Formula  Symmetry  Case  Theory  net magnetization [Bohr magnetons per atom]
orthorhombic FeLa₃C₃  Cmcm  (1 0 0) slab, 8.6 Å slab  HSE06  0.4
hexagonal Fe₆Ge₂P  P-62m  (10-10) slab, 21.8 Å slab  PBEsol  1.3